We ran PBE0 on a F–Sr defect pair (F_O–Sr_Hf) in polar orthorhombic hafnium dioxide (Pca21) (remark: the host may rearrange around F_O–Sr_Hf(+1)) and found that its binding energy (positive = bound) for F_O^{+1} + Sr_Hf^{0} ⇌ (F_O–Sr_Hf)^{+1} is 0.55 eV. We ran r²SCAN on a Li–vacancy defect pair (Li_Zn–Vac_O) in monoclinic InGaZnO4 (indium gallium zinc oxide) (P2/m) (an ordered alloy) and found that its binding energy (positive = bound) for Li_Zn^{-1} + Vac_O^{+2} ⇌ (Li_Zn–Vac_O)^{+1} is 0.89 eV and its binding energy (positive = bound) for Li_Zn^{-1} + Vac_O^{0} ⇌ (Li_Zn–Vac_O)^{-1} is 0.06 eV. When a Mg–Nb defect pair (Mg_Zr–Nb_Zr) in monoclinic zirconium oxide is calculated with r²SCAN, the binding energy (positive = bound) for Mg_Zr^{-2} + Nb_Zr^{+1} ⇌ (Mg_Zr–Nb_Zr)^{-1} is 0.53 eV, the binding energy (positive = bound) for Mg_Zr^{-2} + Nb_Zr^{0} ⇌ (Mg_Zr–Nb_Zr)^{-2} is 0.11 eV and the binding energy (positive = bound) for Mg_Zr^{-2} + Nb_Zr^{-1} ⇌ (Mg_Zr–Nb_Zr)^{-3} is -0.27 eV. We ran HSE on Ga on Al's site next to interstitial Cu in alpha-Al2O3 (R-3c) (remark: the host may rearrange around Ga_Al–Cu_i(-1); the host may rearrange around Cu_i(-1)) and found that its binding energy (positive = bound) for Ga_Al^{0} + Cu_i^{-1} ⇌ (Ga_Al–Cu_i)^{-1} is 1.69 eV. We ran HSE on a S–vacancy defect pair (S_N–Vac_Al) in wurtzite aluminium nitride (P63mc) (remark: S_N–v_Al can rearrange into a lower defect; v_Al can rearrange into a lower defect) and found that its binding energy (positive = bound) for EF at the VBM is 1.14 eV, its binding energy (positive = bound) for EF at midgap is 3.29 eV, its binding energy (positive = bound) for EF at the CBM is 3.03 eV and its binding energy (positive = bound) for neutral pair from neutral constituents is 5.86 eV. We ran r²SCAN on an O–P defect pair (O_P–P_In) in zincblende indium(III) phosphide and found that its binding energy (positive = bound) for O_P^{+1} + P_In^{+2} ⇌ (O_P–P_In)^{+3} is 0.04 eV and its binding energy (positive = bound) for O_P^{+1} + P_In^{0} ⇌ (O_P–P_In)^{+1} is 1.88 eV. When Hf on Si's site next to Si on N's site in beta-Si3N4 (P63/m) is calculated with PBE0, the binding energy (positive = bound) for Hf_Si^{0} + Si_N^{+1} ⇌ (Hf_Si–Si_N)^{+1} is -0.05 eV, the binding energy (positive = bound) for Hf_Si^{0} + Si_N^{0} ⇌ (Hf_Si–Si_N)^{0} is 0.48 eV, the binding energy (positive = bound) for Hf_Si^{0} + Si_N^{-1} ⇌ (Hf_Si–Si_N)^{-1} is -0.11 eV and the binding energy (positive = bound) for Hf_Si^{-1} + Si_N^{-1} ⇌ (Hf_Si–Si_N)^{-2} is -0.03 eV. We ran HSE on a vacancy–H defect pair (Vac_O–H_i) in zircon (ZrSiO4) and found that its binding energy (positive = bound) for Vac_O^{+2} + H_i^{+1} ⇌ (Vac_O–H_i)^{+3} is -0.13 eV, its binding energy (positive = bound) for Vac_O^{0} + H_i^{-1} ⇌ (Vac_O–H_i)^{-1} is 0.64 eV, its binding energy (positive = bound) for Vac_O^{-1} + H_i^{-1} ⇌ (Vac_O–H_i)^{-2} is 0.96 eV and its binding energy (positive = bound) for Vac_O^{-2} + H_i^{-1} ⇌ (Vac_O–H_i)^{-3} is 0.76 eV. We ran HSE on a P–Si defect pair (P_Si–Si_i) in elemental silicon-I (remark: P_Si–Si_i(+1) has rearranged away from the named sites) and found that its binding energy (positive = bound) for EF at the VBM is -0.63 eV. When an Al–O defect pair (Al_C–O_C) in cubic C (carbon) (Fd-3m) is calculated with HSE, the binding energy (positive = bound) for EF at the VBM is 4.23 eV, the binding energy (positive = bound) for EF at midgap is 3.92 eV, the binding energy (positive = bound) for EF at the CBM is 2.94 eV and the binding energy (positive = bound) for neutral pair from neutral constituents is 5.69 eV. When a P–H defect pair (P_Si–H_i) in sinoite (disilicon dinitride oxide) is calculated with PBE0 (remark: P_Si–H_i(+2) is lower with its parts further apart), the binding energy (positive = bound) for P_Si^{+1} + H_i^{+1} ⇌ (P_Si–H_i)^{+2} is -0.97 eV. We ran HSE on a Si–O defect pair (Si_La–O_i) in hexagonal lanthanum(III) oxide (remark: the host may rearrange around O_i(+2)) and found that its binding energy (positive = bound) for Fermi level at the host's own trapped hole's level is -0.25 eV. When a Sc–Sc defect pair (Sc_Ga–Sc_Ga) in alpha-gallium(III) nitride is calculated with HSE, the binding energy (positive = bound) for EF at the VBM is 0.01 eV, the binding energy (positive = bound) for EF at midgap is 0.01 eV, the binding energy (positive = bound) for EF at the CBM is 0.01 eV and the binding energy (positive = bound) for neutral pair from neutral constituents is 0.01 eV. We ran HSE on As on Si's site next to C on Si's site in alpha-quartz SiO2 (P3221) (remark: the host may rearrange around As_Si–C_Si(-1)) and found that its binding energy (positive = bound) for EF at midgap is 0.47 eV. We ran HSE on a complex of Be substituting for Si and vanadium substituting for Si in 4H-carborundum and found that its binding energy (positive = bound) for Be_Si^{-1} + V_Si^{+1} ⇌ (Be_Si–V_Si)^{0} is 0.73 eV, its binding energy (positive = bound) for Be_Si^{-1} + V_Si^{0} ⇌ (Be_Si–V_Si)^{-1} is 1.24 eV and its binding energy (positive = bound) for Be_Si^{-2} + V_Si^{0} ⇌ (Be_Si–V_Si)^{-2} is 0.37 eV. We ran r²SCAN on a Li–Li defect pair (Li_Ga–Li_Ga) in monoclinic gallia (remark: the host may rearrange around Li_Ga–Li_Ga(+2)) and found that its binding energy (positive = bound) for Li_Ga^{+1} + Li_Ga^{+1} ⇌ (Li_Ga–Li_Ga)^{+2} is 0.96 eV.